crystal & space group & case & functional & remark & result \\
\hline
Na$_2$SrSnCl$_6$ (sodium strontium tin chloride) & R3 & neutral Na vacancy (VNa) (site 1 of 2), vs. pure elements, 30 atoms/cell & DFT-HSE06 & - & E$_f$ 3.64 eV \\
In2AlSb3 & Cmc21 & - & DFT-PBEsol & - & formation enthalpy 0.01 eV per atom \\
intermetallic CaMg$_2$Pt & Pnma & neutral Ca on the Pt site (CaPt), vs. pure elements, 32 atoms/cell & DFT-PBEsol & - & E$_f$ 4.02 eV \\
intermetallic RhPt$_2$Al$_4$ & R$\bar{3}$m & - & optB88-vdW & - & near-Fermi-level density of states (DOS, window half-width ≈ 0.2 eV) 0.140 states/eV per atom \\
CaRuO$_3$ (calcium ruthenium oxide) & P6$_3$22 & Y-for-Ca substitution (YCa), sublattice concentration 1/6 & DFT-HSE06 & doubtful: the cells may differ in a second way, such as a distortion that only some of them made, so their differences needn't come from the stated change & ΔE$_{sub}$ -3.12 eV \\
InGa$_3$AlN$_5$ (indium gallium aluminum nitride) & Imm2 & neutral In vacancy (VIn), 50-atom simulation cell & HISS & - & calculated gap between the highest occupied and lowest unoccupied levels 1.280 eV; net magnetic moment of the simulation cell (spin only) 3 μB; maximum atom-resolved spin moment 0.706 μB \\
α-Li$_7$N$_4$V & - & neutral vanadium vacancy ($\mathrm{Vac_{V}}$), 48-atom simulation cell & DFT (LDA) & - & net magnetic moment of the simulation cell (spin only) 5 μB; maximum atom-resolved spin moment 0.838 μB \\
intermetallic CoCuSn$_4$ & R$\bar{3}$m & - & SOGGA & - & calculated band-gap energy 0.00 eV \\
ZrTiN & C2/m & - & HSE03 & - & near-Fermi-level density of states (DOS, window half-width ≈ 0.4 eV) 0.556 states/eV per atom \\
intermetallic YbPb$_3$ & - & slab cut parallel to the (111) plane, thickness of about 8 Å, with substitution of the outermost Pb by Sn & DFT-PBEsol & - & WF 3.80 eV \\
Fe5Co3Pd2 & P4/mmm & - & DFT-HSE06 & - & calculated band-gap energy 0.00 eV \\
Mg$_2$CdZnTe$_4$ (magnesium cadmium zinc telluride) & R3m & - & DFT-PBEsol & - & Debye temperature Θ$_D$ from the average sound velocity 180.8 K \\